r2SCAN gives VCo3Zn2 (P-3m1) a magnetic moment of 0.00 μB per atom.